hexagonal V5Si3(0001), terminated by half a plane of V, with V3Si3 beneath by DFT (r2SCAN) => sphere-integrated magnetic moment of the topmost vanadium atoms 1.55 μB